Calculated properties

Calculations on Li₃In intermetallic (Fm-3m) with PBE yield a density of states within about 0.2 eV of the Fermi level of 0.403 states/eV per atom, a mean Fermi velocity of 8.444 10⁵ m/s, a shear modulus (Hill average) of 14.42 GPa, a Young's modulus (Hill average) of 36.23 GPa, an elastic constant C11 of 32.27 GPa and an elastic constant C12 of 21.06 GPa. Calculations on rutile RuO₂ with PBE yield a density of states within about 0.2 eV of the Fermi level of 0.560 states/eV per atom. With AM05, we obtain for ordered Zr₀.₂Ti₀.₈N (I4/m) (+2.4% uniaxial strain along [100]) a density of states within about 0.2 eV of the Fermi level of 0.418 states/eV per atom, an energy relative to the unstrained cell of 8.534 meV/atom and a uniaxial stress, positive in tension of 11.21 GPa. With PBE, we obtain for ordered W₀.₂₅Mo₀.₇₅C (Pmm2) (+2.4% biaxial strain in the (001) plane, other dimensions held) a density of states within about 0.2 eV of the Fermi level of 0.210 states/eV per atom, an energy relative to the unstrained cell of 31.95 meV/atom and a mean in-plane stress, positive in tension of 19.41 GPa. With WC+SOC, we obtain for antifluorite Mg₂Pb (+3% uniaxial strain along [001], other dimensions held) a density of states within about 0.2 eV of the Fermi level of 0.153 states/eV per atom and a mean Fermi velocity of 5.186 10⁵ m/s. With r2SCAN, we obtain for KBi₂ intermetallic (Fd-3m) (remark: doubtful: the k-mesh, or the interpolation on it, may be too coarse) a density of states within about 0.2 eV of the Fermi level of 0.604 states/eV per atom. With PBEsol, we obtain for PbReS2Se2 (P3m1) (at 1.5 GPa) a density of states within about 0.2 eV of the Fermi level of 0.834 states/eV per atom. Calculations on AlC2 (P6/mmm) (on the lattice of AlB2) with vdW-DF-C09 yield a density of states within about 0.2 eV of the Fermi level of 0.430 states/eV per atom and a mean Fermi velocity of 8.345 10⁵ m/s.